Calculated properties

[r2SCAN+rVV10] Bi4CuTe7 (space group P-3m1): L* = 84, a* = 0.00, CIELAB yellow-blue coordinate b* = -4, chroma in the CIE L*a*b* colour space = 4
[r2SCAN+rVV10] monoclinic Al₂SrSiS₆ (space group C2/c, no. 15): elastic stiffness constant C46 = 4.7 GPa